Simulation summary

Calculations on InAlO3 (P63/mmc) (P = 9 GPa) with PBEsol+D3(BJ) yield a volume of 10 Å3/atom.